Calculations on RuRh in P3̄m1, #164 with DFT (PBEsol) yield a DOS within ~0.2 eV of E_F of 1.018 states/eV per atom and an average v_F of 4.508 10⁵ m/s.
With DFT-LDA, we obtain for tetragonal Ba-122 (remark: doubtful) a DOS within ~0.2 eV of E_F of 0.642 states/eV per atom.
Calculations on WNiAl₃ in I4mm, #107 (under an applied pressure of 5 GPa) with DFT (PBE) yield a DOS within ~0.2 eV of E_F of 0.622 states/eV per atom.
Calculations on B2 MgLi in Pm-3m with DFT (PBE) yield a DOS within ~0.2 eV of E_F of 0.415 states/eV per atom and an average v_F of 9.204 10⁵ m/s.
With DFT (PBE), we obtain for Co3NiSi4 in R3 (-1.5% uniaxial strain along [1-100]) a DOS within ~0.2 eV of E_F of 0.403 states/eV per atom, a total energy per atom referenced to zero strain of 2.294 meV per atom and a longitudinal stress in uniaxial tension (+) or compression (−) of -4.451 GPa.
With DFT-LDA, we obtain for IrCuAl in Imma, #74 (under an applied pressure of 12 GPa) a DOS within ~0.2 eV of E_F of 0.489 states/eV per atom.
Calculations on NiCuSe₂S₂ in P2/m, #10 with r2SCAN meta-GGA yield a DOS within ~0.2 eV of E_F of 0.525 states/eV per atom.
With DFT-LDA, we obtain for a sheet of TiCl2 a DOS within ~0.2 eV of E_F of 0.595 states/eV per atom.
With DFT-LDA, we obtain for titanium monosilicide in Cmmm, #65 (+1.5% equibiaxial strain in (001)) a DOS within ~0.2 eV of E_F of 0.581 states/eV per atom, a total energy per atom referenced to zero strain of 3.673 meV per atom and a mean in-plane stress σ_∥ (positive = tensile) of 3.002 GPa.
Calculations on HfTi₃CN in Amm2, #38 (under uniaxial strain of -3% in the [100] direction, other dimensions fixed) with DFT (PBEsol) yield a DOS within ~0.2 eV of E_F of 0.562 states/eV per atom, a total energy per atom referenced to zero strain of 16.62 meV per atom and a longitudinal stress in uniaxial tension (+) or compression (−) of -13.47 GPa.
With DFT-LDA, we obtain for VReS₄ in P6̄m2, #187 (+1.5% equibiaxial strain in (0001)) a DOS within ~0.2 eV of E_F of 0.881 states/eV per atom.
Calculations on Mn₂Ge₂Se₃Te in Pm, #6 (uniaxial [100] strain of -0.8%) with DFT-LDA yield a DOS within ~0.2 eV of E_F of 0.350 states/eV per atom, a spin polarisation near the Fermi level of -10.66 % and a largest atomic spin magnetic moment of 4.102 μB.